Simulation summary

Crystal  Symmetry  Method  Result
C6H4BF3O2  P-1  r²SCAN+rVV10  valence-band hole effective mass at an angle of 4° to the reciprocal axis a* 0.99 m₀; hole effective mass mh* at 3° from [010] 3.6 m₀
RbLiCdS2  I-4m2  r²SCAN+rVV10  effective mass of holes in the a–b plane 3.5 m₀; m*h,∥c 0.51 m₀